Simulation summary

TaIr5 (Cmmm)
functional: PBEsol
formation energy: -0.41 eV/atom

BNi<sub>2</sub> (P6<sub>3</sub>/mmc)
functional: rMS-RPBEl
density of states within about 0.2 eV of the Fermi level: 0.613 states/eV per atom

Sr2Sn (Fm-3m)
functional: r2SCAN
theoretical smallest direct gap: 0.711 eV

ordered MgSn<sub>0.5</sub>Ge<sub>0.5</sub>Se<sub>3</sub> (R3)
functional: rMS-RPBEl
remark: doubtful: the gap is so narrow that the bands may be crossed or inverted
theoretical smallest direct gap: 0.292 eV

CdK<sub>2</sub>S<sub>4</sub>Sn (I-42m), +0.5% (110) biaxial strain
functional: PBEsol
static dielectric constant: 9.3

Al<sub>2</sub>Cu<sub>3</sub>NiO<sub>6</sub> (C2/m)
functional: r2SCAN
density of states within about 0.4 eV of the Fermi level: 0.304 states/eV per atom
spin polarisation near the Fermi level: 73.37 %
highest zone-centre vibration of the computed cell: 745.2 cm⁻¹
largest spin moment on one atom: 1.362 μB
energy of mixing from CuNiO2 and CuAlO2 in the R-3m structure: -4.372 meV/atom

Ag<sub>2</sub>F<sub>6</sub>GaLi (Fm-3m)
functional: LDA
remark: doubtful: it includes the strain energy of another functional's geometry
formation energy: -2.19 eV/atom

SrMoSe4 (I41/a)
functional: r2SCAN
mean electron effective mass: 0.80 m_e